Calculated properties

Crystal, Case, Functional, Shortest bond length Zr-O [Å], Longest bond length Zr-O [Å], Bond length Zr-O (to the adsorbate) [Å]
bare monoclinic ZrO2(-111), "surface Zr atom (bonded to 6 O, and to O of the adsorbate; 1.4 Å below the adsorbate-free surface's top heavy atom; one of 3 alike) beside intact adsorbed Mo(CO)6, coverage 0.75 per nm²", r2SCAN+rVV10, 2.08, 2.16, 2.46